Compound & System & Functional & Excess potential energy over the defect-free crystal at t = 340.92 fs [eV] \\
\hline
aluminium fluoride & primary F recoil, α-AlF3 structure, bonded to 2 Al, 176-atom cell at 0 K, kicked about 3° off [-1010], 78° from pointing at a bonded neighbour, on a line that passes 0.2 Å from the F atom 3.4 Å ahead, one trajectory after a recoil of 20.6 eV & r²SCAN molecular dynamics & 9.31 \\